{"formula": "Mg3ZnSeTe3", "sg": "R3m, #160", "xc": "DFT (PBE)", "electron effective mass [m_e]": 0.15}